Calculated properties

TiMoS2Se2 (space group P3m1), Bi substituting for Ti, 1 in 4 by DFT (LDA) => near-Fermi-level density of states (DOS, window half-width ≈ 0.4 eV) 0.324 states/eV per atom
Ti8Si7Ge (space group P2/m) by DFT-PBEsol => near-Fermi-level density of states (DOS, window half-width ≈ 0.4 eV) 0.595 states/eV per atom